First-principles data

PBEsol gives GePb3C3Sn (Amm2) an average volume per atom of 20.7 Å^3/atom.